Simulation summary

Formula & Symmetry & Functional & Result \\
\hline
Cs2SrSn2Se4 & C2/m, #12 & HSE & length of lattice vector a 18.52 Å; unit-cell edge length b 4.290 Å; lattice constant c 9.154 Å; crystal density 4.663 g/cm3; nearest-neighbor distance averaged over all atoms 2.926 Å; cell angle beta (conventional cell) 117.4 degrees \\
ordered In0.875Ga0.125P0.75Sb0.25 & Cm, #8 & r²SCAN & length of lattice vector a 8.520 Å; unit-cell edge length b 8.501 Å; lattice constant c 11.97 Å \\